Simulation summary

According to DD-r²SCAN, a defect pair of Sr substituting for Hf and Nb substituting for Hf in monoclinic hafnia (space group P21/c) (minimum-energy configuration at every charge state) (remark: not checked against measurements) has a relaxation volume (charge state -2, electron reservoir at the VBM) of 13.2 Å^3 and a relaxation volume in charge state -2 with the Fermi level at the conduction band minimum of 10.7 Å^3. According to DD-r²SCAN, a defect pair of Y substituting for Zr and Mg substituting for Zr in m-zirconium dioxide (minimum-energy configuration at every charge state) (remark: the pair may not be bound; not checked against measurements) has a relaxation volume (charge state -3, electron reservoir at the VBM) of 10.6 Å^3, a relaxation volume in charge state -3 with the Fermi level at the conduction band minimum of 9.7 Å^3, a gradient of formation energy against tensile biaxial strain, (001) plane, charge -3, p-type limit (EF at VBM) of -212 meV/% and a strain derivative of the defect formation energy under uniaxial tension along [100], charge state -3, Fermi level at the VBM of -171 meV/%.